First-principles data

amorphous form of InGaZnO4, Ga atom (bonded to 4 O; 3.27 Å from the defect) at an O vacancy holding one H (charge +1; as H on metal; the missing O was bonded to 3 In and 1 Ga; nearest metals Ga at 1.9 Å, In at 2.2 Å, In at 2.4 Å, In at 2.6 Å and Ga at 3.6 Å) / r2SCAN meta-GGA (remark: such values missed their lab check; a learned potential made the glass) / nuclear quadrupole coupling constant C_Q of ⁷¹Ga: 12.7 MHz / EFG asymmetry parameter η: 0.52